First-principles data

r2SCAN predicts that LiCo₂FeS₄ (No. 82) has a magnetization M of 0.12 μB per atom.
r2SCAN gives CaRhBi (No. 62) a magnetization M of 0.00 μB per atom.
r2SCANh gives AgCuSiS₃ (No. 4) a magnetization M of 0.00 μB per atom.
r2SCAN predicts that Ni₂AlGeSi₂ (No. 160) has a magnetization M of 0.00 μB per atom.
r2SCAN gives SrRu₂P₂ (No. 139) a magnetization M of 0.00 μB per atom.
PBEsol predicts that Fe₃Co₄NiGa₂ (No. 166) has a magnetization M of 1.38 μB per atom.
r2SCAN+rVV10 gives LaLuS3 (Cmcm) a magnetization M of 0.00 μB per atom.
r2SCAN predicts that orthorhombic perovskite LaScO₃ has a magnetization M of 0.00 μB per atom.
r2SCAN gives TiP₂ (No. 189) a magnetization M of 0.00 μB per atom.
r2SCAN+rVV10 predicts that Na2Al2O(BO3)2 (P312) has a magnetization M of 0.00 μB per atom.
r2SCAN+U gives NaCuMnO₄ (No. 6) (remark: the magnetic order is undecided) a magnetization M of 0.14 μB per atom.
r2SCAN+D4 predicts that Ag₂HgS₂ (No. 58) has a magnetization M of 0.00 μB per atom.
r2SCAN predicts that PbW₃O₉ (No. 191) has a magnetization M of 0.00 μB per atom.
r2SCAN predicts that Ta3Re3Si2B (P-62m) has a magnetization M of 0.00 μB per atom.
r2SCAN+U predicts that V₃O₄ (No. 109) has a magnetization M of 0.00 μB per atom.
r2SCAN+U predicts that Cs₄K₃Fe₂F₁₁ (No. 139) has a magnetization M of 0.00 μB per atom.